First-principles data

| Compound | System | Theory | Remark | E_m (hop into adjacent Zr vacancy) [eV] |
|---|---|---|---|---|
| Au on Zr's site in amorphous Ru50Zr50 | mean over sites | r2SCAN | not checked against measurements; a learned potential made the glass; some hops end in hardly any well; only 1 site gave a value; sites were chosen for an easy hop of the host's atom | 0.49 |